Formula  Space group  System  measured  Method  Remark  Result
Cu2ZnSiS2Te2  C2, #5  -  -  HISS  -  calculated widest band gap in the vicinity of the Fermi level 2.228 eV; calculated energy gap between occupied and unoccupied states 2.228 eV
BaSr3Po4  Pm-3m, #221  -  -  DFT-r2SCAN  -  volume 42 Å3/atom
Ag7Cu2  R-3, #148  (10-11) surface plane, 8.3 Å film  -  r2SCAN+rVV10  -  calculated E_g 0.0 eV
Ni2CuIn  I-4m2, #119  neutral In vacancy (VIn), 32-atom cell, from the pure elements  -  DFT-HSE06  doubtful: it includes the strain energy of another functional's geometry  formation energy 2.5 eV
CeIr2Ge2  P4/nmm  (100) surface, 8.4 Å film  -  DFT-PBEsol  -  magnetic moment 0.0 μB/atom
Sr3Pt  P6_322, #182  -  -  DFT-HSE06  -  enthalpy of formation -0.6 eV per atom
Au8Cu4Bi  C2/m, #12  substitutional Ag impurity at the Au site (AgAu) (14-fold site), 1 in 16  -  DFT-r2SCAN  -  unit cell dimension a 10.56 Å; lattice parameter b 9.077 Å; c 5.248 Å; average distance from the dopant site to its 14 nearest neighbors 2.994 Å; atomic volume change ΔΩ/Ω_0 0.142 %
Tl2RuCl2Br4  C2/m  (110) surface, 17.0 Å film  -  PBEsol+DMFT  -  calculated E_g 0.0 eV
Sc2CuGa2  C2/m  neutral Cu-on-Sc antisite (10-fold site), 30-atom cell, from the pure elements  -  DFT-HSE06  doubtful: it includes the strain energy of another functional's geometry  formation energy 1.8 eV
silica  Ibam, #72  -  SiO2 (amorphous): refractive index 1.46 (glass); SiO2 (α-quartz, P3121): exciton binding energy 0.6 eV (single crystal, approximate, absorption edge minus first exciton peak)  HSE06+BSE  -  ground-state direct-exciton binding energy 1.155 eV; n at 589 nm including e–h interaction 1.593
NbGe2  P6422  (0001) surface, 11.3 Å film  -  DFT-HSE06  -  electron work function 4.4 eV
arsenopyrite-type iridium pernitride  -  (010) surface plane, 9.8 Å film  -  rMS-RPBEl  -  calculated E_g 0.0 eV
Hf2ZrTiSe8  P2, #3  2D form, 1 layer  -  DFT (LDA)  doubtful: it includes the strain energy of another functional's geometry  enthalpy of formation -1.3 eV per atom
LiNbO3-type zinc metatitanate  R3c, #161  substitutional Mo impurity at the Zn site (MoZn), 1 in 8  undoped ZnTiO3 (R-3): band gap 3.06 eV  DD-r2SCANH  -  calculated widest band gap in the vicinity of the Fermi level 2.109 eV; calculated energy gap between occupied and unoccupied states 1.860 eV; total magnetic moment per cell 2 Bohr magnetons
TiNbTa8Mo2  P-1, #2  -  -  DFT-HSE06  -  volume 18 Å3/atom
Al2In3GaN2As4  Cm, #8  -  -  PET-OMAD-S (machine-learned potential)  -  v_t (polycrystal) 2.142 km/s; θ_D from elastic constants 261.6 K
Cd2STe  Pmn2_1, #31  -  -  r2SCAN+D3(BJ)  -  enthalpy of formation -0.7 eV per atom
CoNiAl6  P-6m2, #187  -  -  vdW-DF  -  density of states N(E) averaged over approximately E_F ± 0.4 eV 0.344 states/eV per atom
CrIr2Rh  I-4m2, #119  (100) surface plane, 5.6 Å film  -  r2SCAN+rVV10  -  electron work function 5.0 eV
indium nitride  -  -  band gap 0.7 eV (wurtzite, 298 K, approximate)  HISS  -  calculated widest band gap in the vicinity of the Fermi level 1.355 eV; calculated energy gap between occupied and unoccupied states 1.355 eV
aluminum  I4/mmm, #139  (110) surface plane, 16.0 Å film  Al (fcc, Fm-3m): work function 4.28 eV ((110) face)  AM05  -  electron work function 4.1 eV
purple plague (AuAl2)  Fm-3m, #225  -  formation enthalpy -0.437 eV/atom (298 K)  DFT-r2SCAN  -  enthalpy of formation -0.5 eV per atom
GeS2  Fdd2  (010) surface, 9.4 Å film  -  optPBE-vdW  -  electron affinity χ 4.8 eV
Cu3AsS4  I-42m  Sn substituting for As, 1 in 4  -  r2SCAN+rVV10  -  density of states N(E) averaged over approximately E_F ± 0.4 eV 0.302 states/eV per atom
Pd3AuCu2Sn8  Pm, #6  -  -  DFT-r2SCAN  -  volume 21 Å3/atom
Ba2RuO2Se2  C2/m  (010) surface, 6.0 Å film  -  DFT-r2SCAN  -  surface energy γ 0.7 J/m^2
HfTiNi  Pnma, #62  -  -  vdW-DF-cx  doubtful: it includes the strain energy of another functional's geometry  enthalpy of formation -0.3 eV per atom
AuAg8In3  P3m1, #156  substitutional Li impurity at the Ag site (LiAg) (site 7 of 8), 1 in 32  -  r2SCAN+rVV10  doubtful: it includes the strain energy of another functional's geometry  substitution energy -0.5 eV
Ca2CdAs2  Cmc21  neutral As vacancy (6-fold site), 30-atom cell, from the pure elements  -  DFT-HSE06  doubtful: it includes the strain energy of another functional's geometry  formation energy 2.9 eV
Ni3Cu4  C2/m, #12  -  -  r2SCAN+rVV10  -  volume 11 Å3/atom
GaAlSb2  Pmn2_1, #31  -  -  DFT-PBEsol  -  incompressibility 53 GPa
In3TeSeS2  P-1, #2  -  -  DFT-PBEsol  -  volume 25 Å3/atom